Simulation summary

1. CrCsS<sub>4</sub>U (P-1): r2SCAN+rVV10 shifted to the HSE06 gap calculated absorption onset relative to the band gap 0.16 eV, direct absorption edge (α = 10 μm⁻¹) 1.80 eV, absorption coefficient at 589 nm from direct transitions 21 per μm, theoretical maximum power conversion efficiency of a 0.5 μm thick solar cell from direct absorption 24.8 %
2. AsSbTe<sub>3</sub> (C2/m): r2SCAN shifted to the HSE06 gap + SOC calculated absorption onset relative to the band gap 0.12 eV, direct absorption edge (α = 10 μm⁻¹) 0.92 eV, absorption coefficient at 589 nm from direct transitions 82 per μm, theoretical maximum power conversion efficiency of a 0.5 μm thick solar cell from direct absorption 8.8 %
3. C<sub>3</sub>La<sub>2</sub>W (Cmce): r2SCAN shifted to the HSE06 gap calculated absorption onset relative to the band gap 0.17 eV, direct absorption edge (α = 10 μm⁻¹) 1.15 eV, absorption coefficient at 589 nm from direct transitions 40 per μm, theoretical maximum power conversion efficiency of a 0.5 μm thick solar cell from direct absorption 8.7 %
4. F<sub>6</sub>NaRb<sub>2</sub>Tc (I4/mmm): r2SCAN shifted to the HSE06 gap calculated absorption onset relative to the band gap 1.83 eV, direct absorption edge (α = 10 μm⁻¹) 8.29 eV, absorption coefficient at 589 nm from direct transitions 0.00 per μm, theoretical maximum power conversion efficiency of a 0.5 μm thick solar cell from direct absorption 0.0 %
5. Ga<sub>2</sub>Mg<sub>2</sub>S<sub>3</sub>Se<sub>2</sub> (P-3m1): r2SCAN+rVV10 shifted to the HSE06 gap calculated absorption onset relative to the band gap 0.43 eV, direct absorption edge (α = 10 μm⁻¹) 3.70 eV, absorption coefficient at 589 nm from direct transitions 0.00 per μm, theoretical maximum power conversion efficiency of a 0.5 μm thick solar cell from direct absorption 7.0 %
6. Ba<sub>2</sub>CrS<sub>6</sub>U (C2/m): r2SCAN shifted to the HSE06 gap calculated absorption onset relative to the band gap 0.37 eV, direct absorption edge (α = 10 μm⁻¹) 2.28 eV, absorption coefficient at 589 nm from direct transitions 3.3 per μm, theoretical maximum power conversion efficiency of a 0.5 μm thick solar cell from direct absorption 17.8 %
7. Ba2GaBiO (P21/m): r2SCAN+rVV10 shifted to the HSE06 gap calculated absorption onset relative to the band gap 0.23 eV, direct absorption edge (α = 10 μm⁻¹) 1.48 eV, absorption coefficient at 589 nm from direct transitions 33 per μm, theoretical maximum power conversion efficiency of a 0.5 μm thick solar cell from direct absorption 9.1 %
8. LiO<sub>6</sub>OsW (P4<sub>2</sub>nm): r2SCAN shifted to the HSE06 gap calculated absorption onset relative to the band gap 0.20 eV, direct absorption edge (α = 10 μm⁻¹) 2.13 eV, absorption coefficient at 589 nm from direct transitions 6.7 per μm, theoretical maximum power conversion efficiency of a 0.5 μm thick solar cell from direct absorption 18.8 %